We ran harmonic transition-state theory on r²SCAN+rVV10//rev-vdW-DF2 on dissociation of adsorbed Si₂H₆ into 2 adsorbed SiH₃ on Ru(101̄5) at an O precoverage of 8.9 nm⁻² (1.35 nm² cell) (remark: the same calculation in rev-vdW-DF2 missed its lab check on clean surfaces' barriers; the layer rearranges into a higher form than its reference, and a lower one may exist; the search may have missed a lower arrangement of the layer) and found that its log10(k_rev/s⁻¹) at 300 °C, per site at unit coverages is -17.9 and its common logarithm of the reaction probability per surface collision from the gas phase at 300 °C, layer blocking not included is 0.0.
We ran harmonic transition-state theory on RPBE//rev-vdW-DF2 on the reaction SiH3CH3* → SiH2CH3* + H* on Si-terminated C54-TiSi2(111) precovered with 8.8 Si per nm² (1.36 nm² cell) and found that its log10(k_rev/s⁻¹) at 300 °C, per site at unit coverages is -0.2 and its log10 of the reactive sticking coefficient at 300 °C is -13.0.
We ran harmonic transition-state theory on rev-vdW-DF2 on the reaction Co(tmeda)Cl₂* + B* → Co(tmeda)Cl* + BCl* on Co(0001) (tmeda: tetramethylethylenediamine) (remark: this method missed its lab check on barriers; a pose with a barely broken bond is lower; the path may not begin at the reactant's pose; only an estimate, as no saddle converged; further bonds break past the saddle) and found that its log10(k_rev/s⁻¹) at 300 °C, per site at unit coverages is 1.5.
We ran harmonic transition-state theory on RPBE//rev-vdW-DF2 on the reaction Si3H8* → SiH3SiH2* + SiH3* on Si-terminated PtSi(011) (axes b < a < c) precovered with 3.8 CH2CHCH2 per nm² (1.58 nm² cell) (remark: the layer rearranges into a higher form than its reference, and a lower one may exist; a lower path, on which other bonds change too, may exist) and found that its log10(k_rev/s⁻¹) at 300 °C, per site at unit coverages is -15.9 and its common logarithm of the reaction probability per surface collision from the gas phase at 300 °C, layer blocking not included is -32.2.
We ran harmonic transition-state theory on optB88-vdW//rev-vdW-DF2 on the reaction SiH2Cl2* → SiH2Cl* + Cl* on Ru/Si-terminated CsCl-type RuSi(110) precovered with 3.1 PF3 per nm² (0.97 nm² cell) (remark: the same calculation in rev-vdW-DF2 missed its lab check on clean surfaces' barriers; the barrier may be too high, as the path starts above the reactants' lowest state) and found that its log10(k_rev/s⁻¹) at 300 °C, per site at unit coverages is 6.1 and its common logarithm of the reaction probability per surface collision from the gas phase at 300 °C, layer blocking not included is -1.6.
We ran harmonic transition-state theory on optB88-vdW//rev-vdW-DF2 on the reaction SiCl* → Cl* + Si* on Si-terminated tetragonal WSi2(112) precovered with 12.1 O per nm² (1.24 nm² cell) (remark: the same calculation in rev-vdW-DF2 missed its lab check on clean surfaces' barriers; the surface itself rearranges; the layer rearranges into a higher form than its reference, and a lower one may exist; the barrier may be far too high, as the path may not begin at the reactant's lowest pose; the saddle has no imaginary mode on a rigid slab; may include a further rebuilding of the surface; the products may have a lower form, or attract) and found that its log10(k_rev/s⁻¹) at 300 °C, per site at unit coverages is 6.0.
When the Si₂H₆* → 2 SiH₃* step on the Si-terminated NiSi₂(111) surface at a precoverage of 5.2 CH₂CHCH₂ per nm² (1.15 nm² cell) is calculated with harmonic transition-state theory on RPBE//rev-vdW-DF2 (remark: the surface itself rearranges; the layer has a lower arrangement that the search missed; counts from the reactant's rearranged layer; the search may have missed a lower arrangement of the layer; no saddle, and the path may rise further), the log10(k_rev/s⁻¹) at 300 °C, per site at unit coverages is 0.7.
When the surface step SiH₃OC(CH₃)(CHC(CH₃)(O))* → SiH₂OC(CH₃)(CHC(CH₃)(O))* + H* on the Rh(100) surface is calculated with harmonic transition-state theory on optB88-vdW//rev-vdW-DF2 (remark: the same calculation in rev-vdW-DF2 missed its lab check on barriers; it probably has a faster way to split; no saddle, as the path falls straight to the products; a reactant or product has no intact minimum; further bonds break past the saddle), the log10(k_rev/s⁻¹) at 300 °C, per site at unit coverages is -7.2.
When Cl loss from SiHCl₃* to give SiHCl₂* and Cl* on the Si-terminated (112) facet of tetragonal-phase MoSi₂ already carrying 14.5 F adatoms per nm² (1.24 nm² cell) is calculated with harmonic transition-state theory on r²SCAN+rVV10//rev-vdW-DF2 (remark: the same calculation in rev-vdW-DF2 missed its lab check on clean surfaces' barriers; the surface itself rearranges; the layer rearranges into a higher form than its reference, and a lower one may exist; an adsorbed state may be short-lived; the layer has a lower arrangement that the search missed; may include a further rebuilding of the surface), the log10(k_rev/s⁻¹) at 300 °C, per site at unit coverages is -13.1.
When the splitting of surface-bound SiH₄ into adsorbed SiH₃ and one hydrogen adatom on the silicon-terminated (101̄2) face of NbSi₂ precovered with 16.9 niobium atoms per square nanometer (1.53 nm² cell) is calculated with harmonic transition-state theory on r²SCAN+rVV10//rev-vdW-DF2 (remark: the same calculation in rev-vdW-DF2 missed its lab check on clean surfaces' barriers; the surface itself rearranges; the layer rearranges into a lower form than its reference; an adsorbed state may be short-lived; counts from the reactant's rearranged layer; the layer is metastable), the log10(k_rev/s⁻¹) at 300 °C, per site at unit coverages is 5.1.
When I elimination from adsorbed cyclo[CH(SiI)CHCHCHCH] to adsorbed cyclo[CH(Si)CHCHCHCH] plus adsorbed I on the Si-terminated Mo₅Si₃(110) surface is calculated with harmonic transition-state theory on RPBE//rev-vdW-DF2 (remark: the barrier may be far too high, as the path may not begin at the reactant's lowest pose), the log10(k_rev/s⁻¹) at 300 °C, per site at unit coverages is 3.0.
When the reaction SiCl2* → SiCl* + Cl* on Si-terminated Mo3Si(110) precovered with 8.9 C per nm² (1.35 nm² cell) is calculated with harmonic transition-state theory on r²SCAN+rVV10//rev-vdW-DF2 (remark: the same calculation in rev-vdW-DF2 missed its lab check on clean surfaces' barriers; the surface itself rearranges; the layer rearranges into a higher form than its reference, and a lower one may exist; the saddle has no imaginary mode on a rigid slab; may include a further rebuilding of the surface), the log10(k_rev/s⁻¹) at 300 °C, per site at unit coverages is 5.7.
We ran harmonic transition-state theory on RPBE//rev-vdW-DF2 on the surface reaction CH₂CN_ads → CH₂_ads + CN_ads at the Ni/Si-terminated (111) surface of NiSi and found that its log10(k_rev/s⁻¹) at 300 °C, per site at unit coverages is -1.2.
When the elementary step CH₃CH₂I* → CH₂CH₂I* + H* on Ir(111) precovered with 1.9 cyclopentadienyl groups per nm² (1.61 nm² cell) is calculated with harmonic transition-state theory on RPBE//rev-vdW-DF2 (remark: the layer has a lower arrangement that the search missed; further bonds break past the saddle), the log10(k_rev/s⁻¹) at 300 °C, per site at unit coverages is 12.7.
We ran harmonic transition-state theory on optB88-vdW//rev-vdW-DF2 on AlH(CH₃)₂Cl* → Al(CH₃)₂Cl* + H*, Al/Cu-terminated θ-CuAl₂(101) (remark: the same calculation in rev-vdW-DF2 missed its lab check on barriers; no saddle was found on the path) and found that its log10(k_rev/s⁻¹) at 300 °C, per site at unit coverages is 9.0.
When the reaction H2* + I* → HI* + H* on Al-terminated Al3Ta(110) precovered with 6.5 I per nm² (1.4 nm² cell) is calculated with harmonic transition-state theory on r²SCAN+rVV10//rev-vdW-DF2 (remark: the same calculation in rev-vdW-DF2 missed its lab check on clean surfaces' barriers; the surface itself rearranges; the layer rearranges into a lower form than its reference; the layer has a lower arrangement that the search missed; the layer rearranges into a higher form than its reference, and a lower one may exist; only an estimate, as no saddle converged), the log10(k_rev/s⁻¹) at 300 °C, per site at unit coverages is 1.5.